DFT results

When hexagonal BiGaO3 (P6_3/mmc) is calculated with HSE06@PBE, the computed smallest direct gap is 2.975 eV. When FeCoMnNi (P4mm) is calculated with DFT-LDA (remark: doubtful: it includes the strain energy of another functional's geometry), the formation energy is 0.21 eV per atom. We ran CHGNet 0.3.0 (machine-learned potential) on monoclinic ZrWO4 (P2/c) and found that its lowest optical phonon at the zone centre (negative if imaginary) is 73.27 cm⁻¹. We ran HSEsol on tetragonal BaTiO3 (P4mm) and found that its computed smallest direct gap is 3.758 eV. As measured, BaTiO3 (P4mm) has a smallest direct gap of 3.05 eV (tetragonal, single crystal, 298 K, from k^2 extrapolation, optical absorption edge).